Calculated properties

According to mBJ, C2H8Cl2N4Se2Zn in P-1 has a theoretical band-gap energy of 4.7 eV.

According to SevenNet-0 (machine-learned potential), CePtPO in P4/nmm has an elastic stiffness coefficient c44 of 41.70 GPa, a polycrystalline Poisson's ratio ν (Hill average) of 0.358, a polycrystalline P-wave velocity of 4.122 km s⁻¹, a polycrystalline shear wave velocity of 1.939 km s⁻¹ and a θ_D from the mean sound velocity of 253.9 K.

At the r2SCAN level, VNbWRu3 in P4mm (-1.6% biaxial strain in the (001) plane) shows a N(E) within ~0.2 eV of E_F of 0.882 states/eV per atom, an E_strain of 7.686 meV/atom and a half-trace of the in-plane stress tensor (compression negative) of -4.810 GPa.

According to TPSSh, C6H12N4O8Ge in P-1 has a theoretical band-gap energy of 4.2 eV.